DFT results

r²SCAN+rVV10 predicts that Al(C2N3)(CN2) (space group Cmcm) has a calculated density of 2.15 g/cm³, an energy relative to competing phases of 278 meV/atom and a cohesion energy of 5.77 eV per atom.
r²SCAN+rVV10 predicts that Ag2TeO2 (space group P2_1/m) has a calculated density of 6.65 g/cm³, an energy relative to competing phases of 151 meV/atom and a cohesion energy of 3.43 eV per atom.
r2SCAN meta-GGA gives Th4NiBC2 (space group Amm2) a calculated density of 10.79 g/cm³, an energy relative to competing phases of 78 meV/atom, a cohesion energy of 6.59 eV per atom and a DOS at the Fermi level of 0.70 per eV per atom.
r2SCAN meta-GGA predicts that BaMg2Te3 (space group Cmcm) has a calculated density of 4.87 g/cm³, an energy relative to competing phases of 60 meV/atom and a cohesion energy of 3.40 eV per atom.
r2SCAN meta-GGA gives Sr2Sc2O5 (space group Imma) a calculated density of 4.24 g/cm³ and a cohesion energy of 6.28 eV per atom.
r²SCAN+rVV10 predicts that Ni6GaAs5 (space group Pmmn) has a calculated density of 7.98 g/cm³, a cohesion energy of 4.31 eV per atom and a DOS at the Fermi level of 0.42 per eV per atom.
r2SCAN meta-GGA predicts that CaAl4As4S (space group Pmm2) has a calculated density of 3.46 g/cm³, an energy relative to competing phases of 37 meV/atom, a cohesion energy of 4.04 eV per atom and a DOS at the Fermi level of 0.05 per eV per atom.
r²SCAN+rVV10 predicts that BiMg2Se3F (space group Pc) has a calculated density of 5.52 g/cm³, an energy relative to competing phases of 61 meV/atom and a cohesion energy of 3.72 eV per atom.
r²SCAN+rVV10 gives NbF4 (space group I4/mmm) a calculated density of 4.29 g/cm³ and a cohesion energy of 5.31 eV per atom. Experiment gives NbF4 (I4/mmm) a density of 4.13 g/cm³ (tetragonal, X-ray density).
r²SCAN+rVV10 gives ScInHfS5 (space group C2/c) a calculated density of 4.53 g/cm³, an energy relative to competing phases of 42 meV/atom and a cohesion energy of 5.19 eV per atom.
r2SCAN meta-GGA gives LaYH4 (space group I41/amd) a calculated density of 4.79 g/cm³, an energy relative to competing phases of 18 meV/atom, a cohesion energy of 3.65 eV per atom and a DOS at the Fermi level of 0.27 per eV per atom.
r2SCAN meta-GGA gives MgIn2SiN4 (space group Pc) a calculated density of 5.45 g/cm³, an energy relative to competing phases of 28 meV/atom and a cohesion energy of 4.50 eV per atom.
r2SCAN meta-GGA predicts that Tl2MoO6 (space group P-1) has a calculated density of 8.38 g/cm³, an energy relative to competing phases of -9 meV/atom and a cohesion energy of 4.35 eV per atom.
r2SCAN meta-GGA predicts that Sc2SnO2 (space group I4/mmm) has a calculated density of 4.68 g/cm³, an energy relative to competing phases of 82 meV/atom, a cohesion energy of 6.08 eV per atom and a DOS at the Fermi level of 0.17 per eV per atom.
OFR2 predicts that L10 FePd (space group P4/mmm) has a calculated density of 10.09 g/cm³ and a DOS at the Fermi level of 0.61 per eV per atom.
r2SCAN meta-GGA predicts that ordered MgSe0.2S0.8 (space group I4/mmm) has a calculated density of 3.00 g/cm³, an energy relative to competing phases of 13 meV/atom and a cohesion energy of 3.91 eV per atom.
r²SCAN+U gives Mn3Nb2O10 (space group P4_2/mnm) a calculated density of 5.26 g/cm³ and a DOS at the Fermi level of 0.025 per eV per atom.
r2SCAN meta-GGA predicts that VW2 (space group P-3m1) has a calculated density of 15.44 g/cm³, a cohesion energy of 6.97 eV per atom and a DOS at the Fermi level of 0.461 per eV per atom.
r²SCAN+rVV10 gives CuWNO6 (space group P-1) a calculated density of 5.52 g/cm³, an energy relative to competing phases of 72 meV/atom and a cohesion energy of 5.07 eV per atom.
r2SCAN meta-GGA predicts that CuAl2PN4 (space group I-42m) has a calculated density of 4.26 g/cm³, an energy relative to competing phases of -46 meV/atom and a cohesion energy of 5.21 eV per atom.
r2SCAN meta-GGA predicts that BaAuInO4 (space group P2/c) has a calculated density of 7.13 g/cm³, an energy relative to competing phases of 170 meV/atom and a cohesion energy of 4.27 eV per atom.
r²SCAN+rVV10 predicts that KVH3 (space group Pm-3m) has a calculated density of 2.64 g/cm³, an energy relative to competing phases of 56 meV/atom and a cohesion energy of 2.85 eV per atom.
r2SCAN meta-GGA gives Sr2FeGaAsO3 (space group P4/nmm) a calculated density of 5.73 g/cm³, an energy relative to competing phases of -7 meV/atom, a cohesion energy of 4.87 eV per atom and a DOS at the Fermi level of 0.05 per eV per atom.
r²SCAN+U predicts that Ag2HfVO5 (space group Pna2_1) has a calculated density of 7.19 g/cm³ and an energy relative to competing phases of 161 meV/atom.